Calculated properties

Formula & Symmetry & Case & Method & Remark & Result \\
\hline
clean amorphous InGaZnO$_{4}$ & - & C atom (in C4H10Al; bonded to 3 H and C; C-C 1.54 Å) of reacted AlEt3 (split into C4H10Al (on O) and C2H5 (on Ga)), adsorbed at a surface density of 0.86 × 10¹⁴ per cm² & r²SCAN ΔSCF on r²SCAN+rVV10 geometries & not checked against measurements; one small patch, and a learned potential made the glass; other products may be lower & ΔE$_{B}$(C 1s) relative to C bound to 3 H and C in the free Al(C2H5)3 molecule -0.10 eV; initial-state part of the C 1s shift (relative to C bonded to 3 H and C in gaseous AlEt3) 1.16 eV; final-state (screening) part of the C 1s shift (relative to C bonded to 3 H and C in gaseous AlEt3) -1.26 eV \\
interstitial oxygen just below the rhodium (110) surface & - & most stable subsurface site at depths of 2.15 to 4.3 Å, 1.6 O per nm² & r²SCAN+rVV10 on rescaled rev-vdW-DF2 geometries & the same calculation in rev-vdW-DF2 missed its lab check on pure metals & O incorporation energy referenced to gaseous H$_{2}$O minus H$_{2}$ (negative means exothermic) 3.46 eV; ΔE relative to on-surface O 3.32 eV \\
formation of cyclo[CH(SiI$_{2}$)CHCHCHCH]* and I* from cyclo[CH(SiI$_{3}$)CHCHCHCH]* on the NiSi(111) facet with Ni/Si termination & - & - & optB88-vdW//rev-vdW-DF2 & the same calculation in rev-vdW-DF2 missed its lab check & activation energy from the adsorbed reactant 0.38 eV; apparent activation barrier, referenced to the gas-phase reactant -1.76 eV \\
gaseous MoHCp(CO)3 & - & - & ωB97X-D3(BJ) & - & magnitude of the dipole moment 3.69 D \\
monoclinic HfO$_{2}$ & - & Fe-on-Hf substitution, charge +1, spin 5/2, about C1 symmetry, nucleus: Hf with 7 O at 2.04 to 2.25 Å, 3.13 Å from the atom with the most spin & r²SCAN on HSE06 geometries & hardly checked against measurements for such a metal; the isotropic part lacks core polarization & isotropic hyperfine coupling constant of ¹⁷⁷Hf 3.09 MHz; axial hyperfine constant b of hafnium-177 with A∥ = a + 2b 0.40 MHz \\
clean (0001) facet of Ru & - & (cyclopentadienyl)trimethoxohafnium adsorbed on a full inhibitor layer of (dimethylamino)trimethylsilane (bound by SiMe3(NMe2) → SiC5H14N* + ½ H2; 1.9 per nm²), less one molecule per cell,, simulation cell cross-section 1.57 nm² & transition-state theory on optB88-vdW//r²SCAN+rVV10 & not checked against measurements; with estimated vibrations & Arrhenius E$_{des}$ for intact molecular desorption at 250 °C 2.16 eV; log10 of the rate coefficient for molecular desorption in s⁻¹ at 150 °C -2.7; log10 of the rate coefficient for molecular desorption in s⁻¹ at 250 °C 2.3; log10 of the rate coefficient for molecular desorption in s⁻¹ at 350 °C 5.6 \\
wurtzite GaN & P63mc & Re on Ga's site, net spin 2 μB at charge +2 and 1 μB at charge +1 & HSE & such barriers missed their lab check, and real ones can be far lower & electron capture barrier from Marcus theory (initial charge state +2) 0.17 eV; height of the crossing point above the initial-state minimum in the configuration coordinate diagram, hole capture at q = +1 0.98 eV; Marcus hole-capture barrier, q = +1 0.95 eV \\
gaseous PF3 & - & - & PBE0-D3(BJ) & - & total dipole moment 0.98 D; E$_{HOMO}$ -9.26 eV; calculated HOMO–LUMO gap 8.78 eV; E$_{ZPVE}$ 22.5 kJ mol⁻¹; standard-state entropy at 298 K 273 J/(mol K); harmonic frequency of the strongest IR band 857 cm^-1 \\
gas-phase DEA reaction NbF$_{2}$Cl$_{2}$ + e⁻ → NbFCl$_{2}$ + F⁻ & - & - & PBE0-D3(BJ)//ωB97X-D3(BJ) & not checked against measurements & thermodynamic energy threshold E$_{thr}$ at 0 K 2.25 eV \\
SiO$_{2}$(101) (α-cristobalite, 4.9 single SiOH/nm²) & - & reaction O-H* + MoOCl4 → O-MoOCl3* + HCl, A = 1.63 nm², P = 10 Pa & transition-state theory on HSE06-D3(BJ)//r²SCAN+rVV10 & r2SCAN+rVV10 missed its lab check on sticking probabilities; a lower path may exist & Arrhenius activation energy of the reaction from the adsorbed state at 250 °C 0.67 eV; base-10 logarithm of the unimolecular rate constant from the adsorbed state in s⁻¹ at 250 °C 6.5; log k$_{b}$ (base 10, backward reaction, s⁻¹) at 250 °C 7.3; base-10 logarithm of the reactive sticking coefficient, 250 °C -2.4 \\
gas-phase reaction [MoEt5]2 → 2 MoEt5 & - & - & r²SCAN-D4//PBE0-D3(BJ) & not checked against measurements; a ground state's spin is unsure; the dimer is a loose pair & enthalpy change of dissociation at 298 K 19.6 kJ mol⁻¹ \\
bare wurtzite ZnO(10-10) & - & reaction ZnCl2(THF)2* + 2 H* (on O) → Zn vacancy holding 2 H + ZnCl2(THF)2(g) at a top Zn atom (originally bonded to 3 O), 1.34 nm² cell & rev-vdW-DF2//r²SCAN+rVV10 & not checked against measurements; a state may be metastable & desorption energy of the etching product 2.66 eV \\
a-Al$_{2}$O$_{3}$/a-In$_{3}$GaZn$_{2}$O$_{8}$ stack & - & Zn atom (bonded to 3 O at 1.88 to 2.21 Å and 1 N at 1.98 Å; bonded to the added N; 0.2 Å into the amorphous In3GaZn2O8 from the interface) at an O vacancy with added NH (charge 0; 1.1 Å into the amorphous In3GaZn2O8 from the interface) in a stack & PBEsol ΔSCF on HSE06 geometries & atoms' shifts narrowly missed their lab check; one small model of the interface & Zn 2p CLS vs. mean BE inside defect-free a-In$_{3}$GaZn$_{2}$O$_{8}$ 0.07 eV; ΔE$_{init}$(Zn 2p) relative to the mean binding energy inside defect-free a-In$_{3}$GaZn$_{2}$O$_{8}$ -0.07 eV; final-state relaxation component of the zinc 2p photoemission shift from the average line inside the amorphous In$_{3}$GaZn$_{2}$O$_{8}$ before the defect is introduced 0.14 eV \\
diamond cubic Si & Fd$\bar{3}$m & substitutional Zn, charge 0, spin 1, about C3v symmetry, nucleus: Si with 4 Si at 2.34 to 2.36 Å, 3.81 Å from the atom with the most spin, mean of 3 alike & HSE & the ground state is unsure; sensitive to the k-mesh & net unpaired spin inside the atomic Voronoi polyhedron 0.016 electrons; spin-up minus spin-down s occupation in the atom's PAW sphere 0.001 electrons; N$_{p}$↑ − N$_{p}$↓ in the atom's PAW sphere 0.008 electrons \\
gaseous CoS & - & name: cobalt monosulfide & ωB97X-D3(BJ) & - & Co-S internuclear distance 1.979 Å \\
polar orthorhombic (Pca21) Hf0.5Zr0.5O2 with Y on 18.8% of the cation sites and compensating vacancies on 4.69% of the O sites & - & stress-free, one quasi-random Hf13Zr13Y6O61 cell, single domain, axis 1 the long one and 3 along the polarization as counted from fluorite & LDA & not checked against measurements; the polar phase is strongly distorted; a more distorted form of the stress-free polar phase is lower; functionals disagree widely & e33 -0.09 C/m2 \\
Al-doped tetragonal (P42/nmc) HfO$_{2}$ with Al on 6.25% of cation sites and compensating vacancies on 1.56% of O sites & - & lattice-matched to the polar phase's (111) plane under -2% biaxial strain, own minimum-energy orientation, cation disorder from a single Hf$_{30}$Al$_{2}$O$_{63}$ SQS & r²SCAN & not checked against measurements; the tetragonal cell is distorted, and is tetragonal only on average & tr(ε$_{∞}$)/3 4.59 \\
an As dangling bond (backed by two Ga and one As) near the interface of Al2O3 on As-terminated GaAs(001) & - & 1.2 Å into the GaAs from interface 2, the lower As-terminated (001) face of GaAs against Al2O3, Fermi level at the VBM of GaAs, against H2 molecules & HSE & one site in one model; not checked against measurements & formation energy in charge state -1, referenced to the H-passivated site 0.15 eV \\
free pair of neutral technetium and iridium atoms & - & lowest electronic state found, head-on collision, vs. center-of-mass energy & scalar-relativistic Hartree-Fock & not checked against measurements & closest-approach distance at 300 eV 0.957 Å; closest-approach distance at 1000 eV 0.727 Å; closest-approach distance at 3000 eV 0.533 Å \\
clean (0001) facet of Co & - & reaction Hf(NMe2)4 → C8H23HfN4* + H* (by C-H scission; Hf(NMe2)4 = tetrakis(dimethylamido)hafnium) at a full inhibitor layer of acetic acid (bound by AcOH → C2H3O2* + ½ H2; 6.8 per nm²), less one molecule per cell,, simulation cell cross-section 1.47 nm² & rev-vdW-DF2//r²SCAN+rVV10 & not checked against measurements; an unconfirmed saddle & apparent activation energy relative to the separated reactants 0.86 eV; transition-state energy relative to the adsorbed state 1.59 eV \\
gas-phase reaction GaCl2(NHiPr) → GaHCl2 + HN=CMe2 & - & - & transition-state theory on ωB97M(2)//PBE0-D3(BJ) & not checked against measurements & lg(k∞/s⁻¹) at T = 200 °C -3.9; lg(k∞/s⁻¹) at T = 300 °C -0.9; lg(k∞/s⁻¹) at T = 400 °C 1.2 \\
zinc-blende InP & - & Re-on-In substitution, zero net charge & r²SCAN + T-matrix and Boltzmann transport & this method missed its lab check & lattice thermal conductivity κ$_{L}$ (300 K, 1e17 defects/cm³) 64.1 W/mK; κ$_{L}$ at 300 K with 1 × 10¹⁸ defects/cm³ 63.3 W/mK; phonon contribution to the thermal conductivity at 300 K with 1 × 10¹⁹ defects per cm³ 56.8 W/mK; κ$_{latt}$(300 K) at a defect concentration of 1×10²⁰ cm⁻³ 34.3 W/mK; lattice thermal conductivity (LTC) with 1 × 10^21 defects/cm^3 at T = 300 K 15.2 W/mK \\
Gd-doped tetragonal (P42/nmc) HfO$_{2}$ with Gd on 6.25% of cation sites and compensating vacancies on 1.56% of O sites & - & lattice-matched to the polar phase's (001) plane under -3% biaxial strain, own minimum-energy orientation, cation disorder from a single Hf$_{30}$Gd$_{2}$O$_{63}$ SQS & r²SCAN+rVV10 & - & mass per unit volume 10.684 g/cm^3; effective polar-mode frequency 211 cm^-1 \\
electron-attachment-induced fragmentation of vapor-phase GaH$_{2}$(AsH$_{3}$) into GaH(AsH$_{3}$)⁻ and neutral H & - & - & CCSD(T)//ωB97X-D3(BJ) & not checked against measurements & thermodynamic energy threshold E$_{thr}$ at 0 K 1.61 eV \\